Calculated properties

We ran r²SCAN+D3(BJ) on C<sub>8</sub>H<sub>6</sub>ClN (space group P-1) (remark: doubtful) and found that its hole effective mass (harmonic mean over directions) is 8.193 m0.
We ran DFT (r2SCAN) on As1 Cu1 Li1 Rb1 (space group P2<sub>1</sub>/m) (+1% (001) biaxial strain) and found that its hole effective mass (harmonic mean over directions) is 0.304 m0, its total energy per atom referenced to zero strain is 0.727 meV/atom and its mean in-plane stress σ<sub>∥</sub> (positive = tensile) is 0.465 GPa.
When Cs4 Cu1 Rb1 Sb2 (space group R-3m) (uniaxially strained by +2% along [1-100]) is calculated with GLLB-SC (remark: doubtful), the hole effective mass (harmonic mean over directions) is 1.157 m0.
We ran r²SCAN+rVV10 on Br1 Fe1 N3 O3 (space group P6<sub>3</sub>mc) (under 1 GPa pressure) (remark: doubtful) and found that its hole effective mass (harmonic mean over directions) is 2.830 m0.
When Cd1 F4 H2 (space group Fddd) is calculated with DFT (r2SCAN) (remark: doubtful: two programs disagree under PBEsol), the hole effective mass (harmonic mean over directions) is 3.117 m0.
When As1 Cs1 Na1 Rb1 (space group P6<sub>3</sub>mc) (under 2 GPa pressure) is calculated with DFT (r2SCAN) (remark: doubtful: two programs disagree under PBEsol), the hole effective mass (harmonic mean over directions) is 3.424 m0.
When SiSe2 (space group P-3m1) (+2.25% biaxial strain in the (0001) plane) is calculated with LDA (VWN), the hole effective mass (harmonic mean over directions) is 0.464 m0.
We ran DFT (LDA) on Pb1 Te2 Zn1 (space group R3m) and found that its hole effective mass (harmonic mean over directions) is 0.281 m0.
We ran DFT (r2SCAN) on CsGeSbBr6 (space group P312) (remark: doubtful) and found that its hole effective mass (harmonic mean over directions) is 4.510 m0.
We ran r²SCAN+rVV10 on Al1 Ge3 H12 N1 (space group R3m) (remark: doubtful) and found that its hole effective mass (harmonic mean over directions) is 1.807 m0.
We ran AK13 on Hg2 Mg1 S2 Se1 (space group C2) and found that its hole effective mass (harmonic mean over directions) is 0.986 m0.
When H8 N2 S2 Sn4 (space group C2/c) is calculated with optB88-vdW, the hole effective mass (harmonic mean over directions) is 2.720 m0.
When Pb1 S1 Se3 Zn3 (space group Pmm2) (uniaxially strained by +1.5% along [010]) is calculated with DFT (r2SCAN) (remark: doubtful), the hole effective mass (harmonic mean over directions) is 0.481 m0.
We ran mBJ on brannerite-type ZnV2O6 (space group C2/m) (+1% uniaxial strain along [001]) and found that its hole effective mass (harmonic mean over directions) is 1.579 m0.
When α′-digallium trisulfide (space group Cc) is calculated with GLLB-SC, the hole effective mass (harmonic mean over directions) is 0.928 m0.
We ran DFT (r2SCAN) on C2 Ge1 Si3 (space group Cmc2<sub>1</sub>) (uniaxially strained by +1% along [100]) and found that its hole effective mass (harmonic mean over directions) is 0.668 m0, its total energy per atom referenced to zero strain is 1.321 meV/atom and its uniaxial normal stress (compression negative) is 3.236 GPa.
We ran DFT (r2SCAN) on Ba5 Se4 Te1 (space group I4/m) and found that its hole effective mass (harmonic mean over directions) is 0.518 m0, its Hill-averaged shear modulus G<sub>H</sub> is 21.64 GPa, its Hill Young's modulus E<sub>H</sub> is 54.38 GPa, its elastic constant C<sub>11</sub> is 77.26 GPa and its elastic constant C<sub>12</sub> is 20.77 GPa.
When C2 Cl6 Zn1 (space group P2<sub>1</sub>/c) (under 2 GPa pressure) is calculated with rVV10, the hole effective mass (harmonic mean over directions) is 1.377 m0.
When Al1 Ga1 S2 (space group Cm) is calculated with r²SCAN+D3(BJ), the hole effective mass (harmonic mean over directions) is 0.577 m0.
We ran DFT (PBEsol) on Cu2 Hg1 S2 Te2 Zr1 (space group C2) (uniaxially strained by -0.75% along [001]) (remark: doubtful: the gap is so narrow that the bands may be inverted) and found that its hole effective mass (harmonic mean over directions) is 0.531 m0.
When Ag3 S3 Ta1 Te1 (space group R3m) is calculated with TASK, the hole effective mass (harmonic mean over directions) is 0.659 m0.
We ran LAK on As1 B8 P3 Sb4 (space group C2) and found that its hole effective mass (harmonic mean over directions) is 0.319 m0.
We ran hybrid DFT (HSE06) on CaZrSeO6 (space group P312) (-1.6% biaxial strain in the (11-20) plane) (remark: doubtful) and found that its hole effective mass (harmonic mean over directions) is 5.030 m0.
We ran r²SCAN+D3(BJ) on C12H10Cl2ZnN2O4 (space group P-1) (-1.5% uniaxial strain along [100]) (remark: doubtful) and found that its hole effective mass (harmonic mean over directions) is 1.393 m0.